Computed values

(110) Co1 Ge1 Ni1 Zn1 surface (#216), 4.0 Å thick film by BEEF-vdW (remark: doubtful) -> vacuum work function 4.8 eV
YScGe2O7 (C2), neutral O vacancy (site 3 of 4), 33-atom cell, from the pure elements by r2SCAN -> formation enthalpy 4.0 eV
Al1 Cu4 La2 Sn3 (#21), In_Sn (4-fold site), site fraction 1/9 by PBEsol -> DOS near E_F (about ±0.4 eV) 0.409 states/eV per atom
B2 Ba1 O6 Pb1 (#148), P_O, site fraction 1/24 by HSE06 -> calculated largest spacing between adjacent energy levels near the Fermi level 2.544 eV, calculated HOMO-LUMO gap 2.544 eV, total spin magnetic moment of the cell 1 μ_B, largest local magnetic moment (spin contribution) 0.334 μ_B
(11-20) Co1 Mo1 Ru2 surface (#187), 5.4 Å thick film by PBEsol -> net magnetization 0.5 μB/atom
F5 Ni1 Rb2 (#123), Ba_Rb, site fraction 1/8 by PBEsol -> calculated HOMO-LUMO gap 0.000 eV
Pt3 S4 Se4 Ta1 (#156), Va_Se^{×} (site 4 of 4), 36-site supercell, all Δμ = 0 relative to the elemental phases by r2SCAN+D3(BJ) -> formation enthalpy 1.9 eV
UOF4 (R3m) by PBEsol -> length of lattice vector a 13.33 Å, lattice constant c 5.793 Å; vs observed: a = 13.22, c = 5.72 Å (rhombohedral, X-ray diffraction)